Calculated properties

1. BiAgLi2O4 in C2/c, monoclinic: DFT (r2SCAN) net magnetic moment 0.0 μB per atom
2. Cu2TlIBr2 in Cmcm, orthorhombic: DFT (r2SCAN) net magnetic moment 0.0 μB per atom
3. Cs2LiSbS4 in Fddd: DFT-PBE net magnetic moment 0.0 μB per atom
4. GaPd2Mg in Fm-3m, cubic: DFT-PBE net magnetic moment 0.0 μB per atom
5. KFeI4 in P4/nbm: r2SCAN+U net magnetic moment 0.0 μB per atom
6. La(OH)3·H2O in P2_1, monoclinic: r2SCAN+D4 net magnetic moment 0.0 μB per atom
7. ZrYF7 in Cmcm, orthorhombic: DFT (r2SCAN) net magnetic moment 0.0 μB per atom
8. LiCrO2 in R3m: r2SCAN+U net magnetic moment 0.0 μB per atom
9. ordered Rb0.5Li0.5PrH3 in P4/nmm, tetragonal: DFT-PBE (remark: 4f moments left out) net magnetic moment 0.0 μB per atom
10. AlPd2Ca2 in C2/c, monoclinic: DFT (r2SCAN) net magnetic moment 0.0 μB per atom
11. TiSn2O4 in P42/mbc: r2SCAN+rVV10 net magnetic moment 0.0 μB per atom
12. monoclinic double perovskite NiSr2TeO6: r2SCAN+U net magnetic moment 0.0 μB per atom